First-principles data

Calculations on Ge(Si)^{0} (site 2 of 2) in Ge2SiSn in R3m (calculated in a cell of 32 atoms) with GGA-PBEsol yield an average DOS within approximately ±0.4 eV of the Fermi level of 0.090 states/eV per atom.
With GGA-PBE, we obtain for Va(N)^{0} (next to 4 Hf and 2 Zr) in HfN2Zr in P4/mmm (32-atom simulation cell, -0.8% equibiaxial strain parallel to (001)) an average DOS within approximately ±0.4 eV of the Fermi level of 0.326 states/eV per atom.
Calculations on MoTe16WZr2 in I422 with GGA-PBE yield an average DOS within approximately ±0.4 eV of the Fermi level of 0.330 states/eV per atom.
With r²SCAN, we obtain for a neutral Ni vacancy in breithauptite (NiSb) in P63/mmc (48-atom cell) an average DOS within approximately ±0.4 eV of the Fermi level of 0.506 states/eV per atom.
Calculations on CoCu in P-6m2 with optB86b-vdW yield an average DOS within approximately ±0.4 eV of the Fermi level of 1.040 states/eV per atom, a spin polarisation in the vicinity of the Fermi level of -60.56 % and a maximum local spin moment of 1.418 μB.
With DFT-LDA, we obtain for AuHg3S2 in Pmma an average DOS within approximately ±0.4 eV of the Fermi level of 0.358 states/eV per atom.
Calculations on CGeSi2 in P-4m2 with GGA-PBEsol yield an average DOS within approximately ±0.4 eV of the Fermi level of 0.196 states/eV per atom.
With PBE+D4, we obtain for a neutral Hg vacancy in Hg3Li in P63/mmc (24-atom cell) an average DOS within approximately ±0.4 eV of the Fermi level of 0.316 states/eV per atom.
With DFT-LDA, we obtain for Cr(Mo) (site 3 of 3) in Mo3S7SeV in P3m1 (16.7% Cr substitution) an average DOS within approximately ±0.4 eV of the Fermi level of 0.269 states/eV per atom, a total spin magnetic moment of the cell of 0.018 μB and a maximum local spin moment of 0.008 μB.
With GGA-PBEsol, we obtain for PtNiCuAl3 in I4/mmm an average DOS within approximately ±0.4 eV of the Fermi level of 0.271 states/eV per atom.
Calculations on ScNi6C2TeS in Pm with GGA-PBE yield an average DOS within approximately ±0.4 eV of the Fermi level of 0.539 states/eV per atom.
With LAK, we obtain for a neutral Li interstitial in IrWO5 in Amm2 (28-atom cell) an average DOS within approximately ±0.4 eV of the Fermi level of 0.263 states/eV per atom.
With GGA-PBEsol, we obtain for Ag(Sr)^{0} in Ag2Ge2Sr in I4/mmm (calculated in a cell of 25 atoms) an average DOS within approximately ±0.4 eV of the Fermi level of 0.354 states/eV per atom.
With SCAN, we obtain for Ge(N) (next to 6 In) in In3N4Y in Pm-3m (on 1 of 16 sublattice sites) an average DOS within approximately ±0.4 eV of the Fermi level of 0.209 states/eV per atom.
Calculations on P(S) in Pt3S2Se4 in C2/m (on 1 of 6 sublattice sites) with rev-vdW-DF2 (remark: doubtful: the average over energy may be far from the value at the Fermi level itself, and can even change the other way) yield an average DOS within approximately ±0.4 eV of the Fermi level of 0.200 states/eV per atom.
Calculations on a neutral S vacancy in CoNi2S4 in I41/amd (28-atom cell) with DFT-LDA (remark: doubtful: the average over energy may be far from the value at the Fermi level itself, and can even change the other way) yield an average DOS within approximately ±0.4 eV of the Fermi level of 0.545 states/eV per atom.
With revTPSS, we obtain for Sn(i)^{0} in AuCu3-type Sn3Y in Pm-3m (calculated in a cell of 32 atoms) an average DOS within approximately ±0.4 eV of the Fermi level of 0.525 states/eV per atom.
With GGA-PBEsol, we obtain for Ga substituting for Si (next to 1 Co, 3 Ni, 3 Si and 3 W) in WCo2Ni2Si7 in R3m (4.76% Ga) an average DOS within approximately ±0.4 eV of the Fermi level of 0.311 states/eV per atom.
With GGA-PBE, we obtain for Va(Ge)^{0} in AuGeSc in P63mc (calculated in a cell of 36 atoms) (remark: doubtful) an average DOS within approximately ±0.4 eV of the Fermi level of 0.350 states/eV per atom.
Calculations on Sb(S) (next to 3 Re) in ReS4V in P-6m2 (6.25% Sb substitution) with PBE+D3(BJ) yield an average DOS within approximately ±0.4 eV of the Fermi level of 0.591 states/eV per atom.
Calculations on Ag(Rh) in RhRu5 in Pmm2 (12.5% Ag substitution) with optB88-vdW yield an average DOS within approximately ±0.4 eV of the Fermi level of 0.953 states/eV per atom.
Calculations on In(Al) in Al2Mg in I41/amd (doped at 1 in 16, biaxially strained by +1.5% in the (001) plane) with GGA-PBEsol yield an average DOS within approximately ±0.4 eV of the Fermi level of 0.406 states/eV per atom.
Calculations on F(N) in CN2Ti3 in P-3m1 (on 1 of 8 sublattice sites) with GGA-PBEsol yield an average DOS within approximately ±0.4 eV of the Fermi level of 0.373 states/eV per atom.
Calculations on RhCoPtAl3 in P4mm with GGA-PBE yield an average DOS within approximately ±0.4 eV of the Fermi level of 0.417 states/eV per atom, a spin polarisation in the vicinity of the Fermi level of 13.71 % and a maximum local spin moment of 0.730 μB.
With r²SCAN, we obtain for Al2CoCu in Cmmm (remark: doubtful) an average DOS within approximately ±0.4 eV of the Fermi level of 0.564 states/eV per atom.
With vdW-DF, we obtain for In(Ge) (next to 3 C and 1 Si) in CGe2Si9 in P3m1 (on 1 of 6 sublattice sites) (remark: doubtful: the average over energy may be far from the value at the Fermi level itself, and can even change the other way) an average DOS within approximately ±0.4 eV of the Fermi level of 0.086 states/eV per atom.
With PBE+D3(BJ)-ATM+SOC, we obtain for MgY in P-6m2 an average DOS within approximately ±0.4 eV of the Fermi level of 1.151 states/eV per atom.
Calculations on Mn(Rh) in Al4CuRh in I422 (on 1 of 4 sublattice sites) with GGA-PBE yield an average DOS within approximately ±0.4 eV of the Fermi level of 0.461 states/eV per atom, a spin polarisation in the vicinity of the Fermi level of -4.61 %, a total spin magnetic moment of the cell of 2.064 μB and a maximum local spin moment of 1.978 μB.
With GGA-PBEsol, we obtain for Zn(Si) (next to 2 Co and 2 Ni) in CoNi2Si6 in Immm (on 1 of 24 sublattice sites) an average DOS within approximately ±0.4 eV of the Fermi level of 0.189 states/eV per atom.
With GGA-PBE, we obtain for W(Nb) in Hf2N3Nb in P-3m1 (on 1 of 4 sublattice sites) an average DOS within approximately ±0.4 eV of the Fermi level of 0.352 states/eV per atom.
Calculations on Hf2ZrCN2 in P-3m1 with r²SCAN yield an average DOS within approximately ±0.4 eV of the Fermi level of 0.272 states/eV per atom.
Calculations on S(N)^{0} in In2NS in R-3m (calculated in a cell of 28 atoms) with GGA-PBE yield an average DOS within approximately ±0.4 eV of the Fermi level of 0.259 states/eV per atom.